r²SCAN gives a Zn atom (bonded to 4 O; to 5 O without the defect; 2.38 Å from the defect) at an O vacancy holding one H (charge -1; as H on metal; the missing O was bonded to 2 In and 1 Zn; nearest metals In at 2.0 Å, In at 2.1 Å, Zn at 2.4 Å, Ga at 2.8 Å and Ga at 2.9 Å) in am-InGaZnO4 (remark: not checked against measurements; a learned potential made the glass; metals trap two of the electrons, and in HSE06 such forms are almost never as stable as charge +1; without the cell's charged background, about 0.2 eV higher per unit of positive charge; with the core hole its sign may differ) a Zn 1s binding energy shift in the initial-state approximation, relative to the Zn mean in the pristine film of 0.00 eV and an initial-state Zn 1s core-level shift (CLS) from the same atom's binding energy in the pristine structure of 0.50 eV.